DFT results

Al2Si4S11 [P-1] by HSE06+D3 => average electron effective mass 1.38 m_e
C7H4Cl2O [P21] by rVV10 => average electron effective mass 3.13 m_e
C4H4FN3O [P2_1/c], at 4 GPa by DFT-LDA => average electron effective mass 3.11 m_e
RaAgSF [P4/nmm], +3% uniaxial strain along [001] by HSE => average electron effective mass 0.30 m_e
PbCO3 [Pmmn], on the lattice of BaCO3 by HSE => average electron effective mass 1.00 m_e
ZrGeO4 [I41/a], +4.5% shear strain between [100] and [001] by vdW-DF (remark: doubtful) => average electron effective mass 1.02 m_e
C8H9NSe [P-1] by rVV10 => average electron effective mass 1.51 m_e
C11H12FIN4O3 [P1] by DFT-LDA => average electron effective mass 2.01 m_e
Ra2SH2 [I4/mmm] by GGA-PBEsol => average electron effective mass 0.34 m_e
In4GaScP6 [Pmm2] by v2-sregTM => average electron effective mass 0.19 m_e
SnBi2PbO6 [R3], on the lattice of FeBi2PbO6 by GGA-PBEsol => average electron effective mass 0.78 m_e
C12H12Cl12 [P-1] by HSE (remark: doubtful) => average electron effective mass 2.38 m_e